Computed values

r2SCAN on HSE06 geometries run on diamond cubic Si (space group Fd-3m), Fe on Si's site, charge 0, spin 2, about Cs symmetry, nucleus: Si with 4 Si at 2.34 to 2.36 Å, 3.92 Å from the atom with the most spin, mean of 3 alike (remark: the isotropic part lacks core polarization) finished: isotropic part of the ²⁹Si hyperfine tensor = -5.68 MHz, anisotropic ²⁹Si hyperfine constant b (A∥ = a + 2b) = -1.06 MHz
r2SCAN meta-GGA run on amorphous InGaZnO4, Zn atom (bonded to 3 O and 1 H; to 4 O without the defect; 1.86 Å from the defect) at an O vacancy holding one H (charge +1; as H on metal; the missing O was bonded to 1 In, 1 Ga and 1 Zn; nearest metals Ga at 2.0 Å, Zn at 2.0 Å, In at 2.5 Å, Zn at 3.2 Å and In at 3.4 Å) (remark: not checked against measurements; a learned potential made the glass; without the cell's charged background, about 0.2 eV higher per unit of positive charge; with the core hole its sign may differ) finished: initial-state Zn 1s core-level shift (CLS) from the mean Zn binding energy in the defect-free film = 0.49 eV, initial-state Zn 1s core-level binding energy shift relative to the same atom in the defect-free structure = 0.59 eV
r2SCAN+rVV10 run on amorphous SiO2 surface with 4.1 OH nm⁻², etch step (*O)Si(OH)3 + H2O(g) → *OH + Si(OH)4(g) (H2O breaking the last Si-O back bond, with a neighbouring group of the surface as the proton's relay; once the site has reacted with 1 H2O), 1.45 nm² cell, Si site starting with 1.61, 1.62, 1.63 and 1.64 Å bonds to O (remark: one patch of a glass that a learned potential made; one site of one small amorphous model; the surface is metastable, as it has a lower form) finished: lower bound on the imaginary frequency of the first-order saddle point = 332 cm⁻¹
a collision-limit estimate on CCSD(T)//PBE0-D3(BJ) run on the gas-phase reaction BH3(OH2) → BH3 + H2O (remark: not checked against measurements) finished: upper-limit estimate of log10(k_∞ / s⁻¹) at T = 200 °C = 11.5, upper-limit estimate of log10(k_∞ / s⁻¹) at T = 300 °C = 12.4, upper-limit estimate of log10(k_∞ / s⁻¹) at T = 400 °C = 12.9
DFT (PBEsol) run on AlN (wurtzite), Ca content 12.5% and Ti content 12.5% of cation sites, zero stress, one Al36Ca6Ti6N48 special quasirandom structure (SQS) finished: piezoelectrically stiffened longitudinal sound velocity along the c axis = 9.07 km/s
r2SCAN meta-GGA run on SiC (polytype 4H, P63mc) with 7.6×10²⁰ cm⁻³ of Sn impurities at 1.56% occupancy of the Si sublattice, uncharged dopants in a regular array, each on a hexagonal site next to 4 carbon atoms, r2SCAN lattice as before doping, 3m symmetry at the dopant, SOC ignored (remark: not checked against measurements; another form is close in energy, and other methods may prefer it) finished: relative conduction band velocity at E_F assuming one electron per dopant (doped over undoped, with the dopant-array band-folding correction) = 1, spectral weight of the unfolded conduction band at the hypothetical E_F for n = N_dopant = 98 %, site-projected CB weight on Sn (at the filling level for 1 electron/dopant) = 1.6 %, host CB weight on the substitution site before doping (at E_F for one electron per dopant) = 1.2 %
r2SCAN-D4//ωB97X-D3(BJ) run on dissociative ionization of gas-phase CH3CF3 by electron impact to give CH3CF2⁺ + F + 2e⁻, parent molecule: 1,1,1-trifluoroethane finished: 0 K thermochemical limit for the reaction = 13.07 eV
r2SCAN+rVV10 run on rutile TiO2 codoped with 1 Al_Ti and 1 F_O per 8 f.u., pseudomorphic (110) film on IrO2, lowest-energy arrangement identified, monoclinic Cm (remark: not checked against measurements) finished: fraction of O character at the top of the valence band = 0.99, relative contribution of Ti orbitals to the CB edge = 0.94, relative contribution of O orbitals to the CB edge = 0.05
r2SCAN+rVV10 run on NH2/NH-terminated amorphous Si3N4 (4.3 NH2/nm², 4.3 NH/nm²), MoCl5 adsorbed on a full inhibitor layer of dichlorodimethylsilane (bound by SiMe2Cl2 + H* → SiC2H6Cl* + HCl; 2.6 per nm²), less one molecule per cell,, 1.16 nm² supercell (remark: one patch of a glass that a learned potential made; the slab has a lower form) finished: shortest Cl–H distance between the molecule and the surface (Cl in the molecule, H in the surface) = 2.30 Å, shortest Mo–N distance between the molecule and the surface (Mo in the molecule, N in the surface) = 2.37 Å, vertical distance of the precursor's Mo above the undisturbed layer's highest heavy atom = 0.2 Å, net Bader charge of the adsorbed molecule = -0.23 e
HSE06-D3//r2SCAN+rVV10 run on ZnMe2 adsorbed on bare α-Al2O3(0001), molecularly adsorbed at 0.73 per nm² (remark: not checked against measurements; at best metastable, as a reacted form is lower in r2SCAN+rVV10) finished: adsorption energy, defined as E(adsorbate/surface) − E(surface) − E(free adsorbate) = -0.88 eV
RPBE//rev-vdW-DF2 run on surface reaction HCO_ads → CH_ads + O_ads on single-crystal Pt(111) finished: energy barrier for the surface reaction from the adsorbed initial state = 2.32 eV
r2SCAN + one-dimensional multiphonon theory with HSE06 coupling run on hexagonal GaN, B–vacancy complex (B_Ga–V_Ga), total magnetization (μB): 3 for q = 0, 2 for q = -1, metastable minimum for q = -1 (remark: the spin is unsure; other routes probably dominate; such values missed their lab check badly, and real capture can be far faster) finished: hole-capture cross section of the -1 charge state at 300 K, direct multiphonon process = 2.3e-16 cm²
HSE06 on r2SCAN geometries run on amorphous 1:3:6 indium-gallium-zinc oxide, O atom (neighbours Zn at 1.87 Å (which has 4 O), Zn at 1.90 Å (3 O), Zn at 1.91 Å (4 O); 2.73 Å from the defect) at an O vacancy (charge +1; the missing O was bonded to 4 Zn; nearest metals Zn at 1.9 Å, Zn at 2.0 Å, Zn at 2.8 Å, Zn at 2.9 Å and Zn at 3.2 Å) (remark: not checked against measurements; a learned potential made the glass; this form is never the stable one in HSE06) finished: one-third of the trace of the ¹⁷O hyperfine tensor = -52.5 MHz, principal value of A(¹⁷O) with the smallest magnitude = -39.1 MHz, principal value of A(¹⁷O) with the second-largest magnitude = -39.6 MHz, largest-magnitude principal value of the ¹⁷O hyperfine tensor = -78.8 MHz
PBEsol on r2SCAN geometries run on trigonal Ta2N (space group P-31m), vacancy-assisted Cu migration, on the Ta sublattice, in a pair with one Ta vacancy (remark: the same calculation in r2SCAN missed its lab check) finished: diffusion activation energy at constant vacancy concentration = 3.15 eV
DFT (PBEsol) run on 2-atom Pd cluster on Ru(0001), with a full layer of H in fcc hollows, lowest-energy configuration found, surface reaction allowed (remark: the same calculation in r2SCAN+rVV10 missed its lab check; it reacts with the surface, and a lower structure may well be missing) finished: −E_form per atom of the adsorbed cluster, relative to isolated adatoms (positive = stable) = 0.33 eV, energy per atom relative to the bulk metal = 0.66 eV, binding energy per atom relative to free atoms (positive = bound) = 3.78 eV
HSE06 ΔSCF on r2SCAN geometries run on zinc-blende SiGe, Y on the Si site, an ordered alloy, charge -1, atom: Ge with 3 Si at 2.38 to 2.39 Å and 1 Y at 2.79 Å, 2.8 Å from the defect (remark: such values missed their lab check; one k-point can split like atoms by about 0.3 eV) finished: binding-energy shift of the Ge 2p photoemission peak from its position in the defect-free material = -0.88 eV
r2SCAN meta-GGA run on Ni-site S at the coincidence interface of NiAl(110) on O-terminated α-quartz SiO2(0001), Γ = 1/1.74 atoms/nm², 15:8 interface supercell, twisted by 30°, SiO2 lattice strained 2.9% and 0.8% (remark: not checked against measurements; an idealized interface, with no sites tried inside the SiO2; the partner has distorted; a lower, rearranged form isn't counted; the conductor would break within itself first; the fracture surfaces are metastable; the bare oxygen-rich face may have a lower form) finished: surface segregation energy of a substitutional solute from bulk NiAl onto the NiAl fracture surface (< 0 when bound) = -4.75 eV
r2SCAN meta-GGA run on cubic Al3Sc (space group Pm-3m), free-standing 1.02 nm thick (100) film, 5 atomic layers, Al-terminated on both sides, ordered Cl adlayer of 6 atoms/nm² on the top surface (remark: this method missed its lab check on elements' work functions) finished: work function Φ averaged over both faces = 4.22 eV
PBE0-D3(BJ) on r2SCAN+rVV10 geometries run on non-crystalline SiBCN with 8 atom % H (represented by Si28B24N54C8H10), reaction Si-C + NH3 → Si-NH2 + H-C of one molecule with one Si-C bond, typical-bond average, N = 3 (remark: barely checked against measurements; the glass is a bond-switching model; this glass's gap and easiest reactions may be those of defects; probably about 0.2 eV too low, to judge by coupled cluster on molecules; many such bonds gave no path; at some sites the attacked bond doesn't fully break; the search may have missed a lower form; at some sites a higher saddle may lie on the way; at some sites the H passes by way of another atom) finished: ΔE‡ (relative to the separated gas molecule and glass) = 4.91 eV
optB88-vdW//r2SCAN+rVV10 run on TiN(111), with a full layer of O in the places of the next N, and H on one O in three, carrying the product of O-H* + MoO2Cl2 → O-MoO2Cl* + HCl, reaction MoO2Cl* + H2 → MoHOCl(OH)*, 0.93 nm² supercell (remark: not checked against measurements; a structure isn't fully relaxed; the reference surface relaxed to a lower form; the surface rearranged as it relaxed) finished: apparent barrier (transition state vs. separated reactants) = 1.29 eV, E(adsorbed products) − E(separated reactants) = 0.25 eV
PBE0-D3(BJ)/SMD//B3LYP-D4 run on oxidation of the Ge–H bond in the germanium cluster model Ge(GeH3)F2-H by HO2⁻ in water, microsolvated by 3 additional H2O, c(etchant) = 1 mol/L, oxidation in multiple steps (remark: this method missed its lab check; no saddle was found, so a constrained structure stands in for it) finished: free energy of the Ge–O bond-forming transition state TS1 relative to the isolated reactants at 25 °C = 21.7 kJ mol⁻¹
r2SCAN+rVV10 run on polar o-phase (Pca21) HfO2 (001) film with 6 layers of metal ions and vacuum on both sides, P ∥ c, 1×2 supercell of area 52 Å², 2 OH⁻/H⁺ adsorbate pairs on the +/− polar faces, 2 Dy on Hf sites plus 1 V_O, dopants in the first cation layer at the + face (remark: not checked against measurements; includes a lasting rearrangement of the host) finished: solution energy (taking up bixbyite Dy2O3 and giving off monoclinic HfO2) = -0.307 eV per Dy
PBE0-D3(BJ) run on gas-phase reaction SeFCl → SeCl + F finished: reaction enthalpy for bond cleavage at 298 K = 320.3 kJ mol⁻¹, ΔS_rxn at 298 K and 1 bar = 115 J/(mol K)
r2SCAN + spin-orbit coupling run on tetragonal YRu2Si2 (space group I4/mmm) (remark: not checked against measurements) finished: A_FS (sum of spin-up and spin-down) = 22.8 Å⁻², average carrier speed at the Fermi level = 5.95 ×10⁵ m/s, Fermi-level DOS per atom = 0.416 states/(eV atom)